Crystal	Space group	System	Method	Remark	Result
Ni3O8Rb2Sb	P-1, no. 2	temperature: 300	Boltzmann equation in r2SCAN+U	without scattering by spins	Tr(κ_ph)/3 at 300 K from the phonon Boltzmann equation at the r2SCAN+U level 4.21 W/mK; lattice thermal conductivity along the least conductive direction at 300 K (BTE, r2SCAN+U) 2.42 W/mK; lattice thermal conductivity anisotropy κ_max/κ_min at 300 K (r2SCAN+U, BTE) 2.20
Hf4V3C3Cl7F	P3m1	-	r2SCAN meta-GGA	-	C* value in CIELAB colour space 4; CIE 1976 lightness (L*) 47; colour coordinate a* -1; CIE b* 4; lowest principal plasma energy 0.00 eV; ω_p,mid/ω_p,max (principal values) 0.98
Zn3Ni13O16	P4/mmm	-	r2SCAN+U	-	E_f -1.30 eV per atom
MgSe3Si	Cm, no. 8	-	r2SCAN meta-GGA	-	E_f -0.79 eV per atom